Calculated properties

NbRh4Al5 (space group P4/mmm), using the NbNi4Al5 cell parameters | DFT (r2SCAN) | mean distance to the nearest neighbour 2.524 Å | mean distance from the Rh site to its 8 nearest neighbours 2.501 Å
Bi2GeS (space group I-42d), using the Tl2GeS cell parameters | DFT (r2SCAN) | mean distance to the nearest neighbour 2.692 Å | mean distance from the Bi site to its 4 nearest neighbours 2.702 Å
LaMn2Sb2 (space group P-3m1) | DFT (PBEsol) | mean distance to the nearest neighbour 2.721 Å | lattice constant a 4.428 Å
Sc4Al2CN (space group P-3m1), using the Sc4Ga2CN cell parameters | DFT (PBEsol) | mean distance to the nearest neighbour 2.408 Å | mean distance from the Al site to its 12 nearest neighbours 3.114 Å
ordered Mg3Al0.5Ga0.5 (space group P4/mmm), using the Mg6AlSn cell parameters | DFT (r2SCAN) | mean distance to the nearest neighbour 3.106 Å | mean distance from the Ga site to its 12 nearest neighbours 3.107 Å
η-AuSn4 (space group Ccce), +1.6% biaxial strain in (001), no Poisson relaxation | DFT (r2SCAN) | mean distance to the nearest neighbour 2.909 Å | shortest distance from Au to its first shell of neighbours 2.909 Å | longest distance from Au to its first shell of neighbours 2.928 Å
ordered In0.5Al0.5P0.25As0.75 (space group R3m), [1-100], [11-20] shear strain component = +2.25% | hybrid DFT (HSE06) | mean distance to the nearest neighbour 2.492 Å | shortest distance from As to its first shell of neighbours 2.447 Å | longest distance from As to its first shell of neighbours 2.647 Å
VW3 (space group Immm), on the lattice of TaW3 | DFT (r2SCAN) | mean distance to the nearest neighbour 2.766 Å | mean distance from the V site to its 8 nearest neighbours 2.769 Å
HfTa2WO10 (space group P4), using the HfV2WO10 cell parameters | hybrid DFT (HSE06) | mean distance to the nearest neighbour 1.835 Å | mean distance from the Ta site to its 4 nearest neighbours 1.844 Å
tetragonal hafnium dioxide, +3% biaxial strain in (110), no Poisson relaxation | DFT (r2SCAN) | mean distance to the nearest neighbour 2.056 Å | shortest distance from Hf to its first shell of neighbours 2.056 Å | longest distance from Hf to its first shell of neighbours 2.471 Å
2H-silver aluminum oxide, [11-20], [0001] shear strain component = +3.38% | DFT (r2SCAN) | mean distance to the nearest neighbour 1.965 Å | shortest distance from Al to its first shell of neighbours 1.916 Å | longest distance from Al to its first shell of neighbours 1.918 Å
Ag2Au (space group I4/mmm), using the Pd2Au cell parameters | DFT (r2SCAN) | mean distance to the nearest neighbour 2.801 Å | mean distance from the Ag site to its 12 nearest neighbours 2.811 Å
FeB-type titanium monosilicide, [100], [010] shear strain component = +2.25% | DFT (r2SCAN) | mean distance to the nearest neighbour 2.465 Å | shortest distance from Si to its first shell of neighbours 2.384 Å | longest distance from Si to its first shell of neighbours 2.753 Å
KGaSSe (space group R3m), using the TlGaSSe cell parameters | r2SCAN+D3(BJ) | mean distance to the nearest neighbour 2.736 Å | mean distance from the K site to its 4 nearest neighbours 3.177 Å
AgCs2AlF6 (space group Fm-3m), on the lattice of AgTl2AlF6 | hybrid DFT (HSE06) | mean distance to the nearest neighbour 2.132 Å | mean distance from the Cs site to its 12 nearest neighbours 3.056 Å
rock-salt zinc(II) oxide (space group Fm-3m) | rev-vdW-DF2 (remark: doubtful) | mean distance to the nearest neighbour 2.154 Å | mean distance from the Zn site to its 2 nearest neighbours 2.154 Å
CaMoSe4 (space group I4_1/a), using the SrMoSe4 cell parameters | DFT (r2SCAN) | mean distance to the nearest neighbour 2.466 Å | mean distance from the Ca site to its 8 nearest neighbours 3.258 Å
Rb2ZrCl2Br4 (space group C2/m), +2% uniaxial strain along [010], other dimensions held | DFT (r2SCAN) | mean distance to the nearest neighbour 2.762 Å | shortest distance from Br to its first shell of neighbours 2.650 Å | longest distance from Br to its first shell of neighbours 2.650 Å
MgHfNiZn (space group F-43m), on the lattice of MgHfPtZn | DFT (r2SCAN) | mean distance to the nearest neighbour 2.799 Å | mean distance from the Ni site to its 8 nearest neighbours 2.799 Å
Y2O2ClBr (space group P4mm), on the lattice of La2O2ClBr | DFT (PBEsol) | mean distance to the nearest neighbour 2.591 Å | mean distance from the Y site to its 4 nearest neighbours 2.279 Å
La2AsTe (space group P4/mmm), using the La2AsSe cell parameters | DFT (r2SCAN) | mean distance to the nearest neighbour 3.069 Å | mean distance from the Te site to its 6 nearest neighbours 3.074 Å
CdAc2O4 (space group I4/mmm), using the MgAc2O4 cell parameters | DFT (r2SCAN) | mean distance to the nearest neighbour 2.189 Å | mean distance from the Cd site to its 4 nearest neighbours 1.977 Å
ordered Ga0.5Al0.5N (space group R-3m), uniaxial strain ∥ [0001]: +2.25%, transverse dimensions constant | DFT (r2SCAN) | mean distance to the nearest neighbour 2.071 Å | shortest distance from Al to its first shell of neighbours 2.049 Å | longest distance from Al to its first shell of neighbours 2.061 Å
InAl3Se4 (space group P63mc), on the lattice of InAl3Te4 | r2SCAN+D3(BJ) | mean distance to the nearest neighbour 2.597 Å | mean distance from the Se site to its 3 nearest neighbours 2.598 Å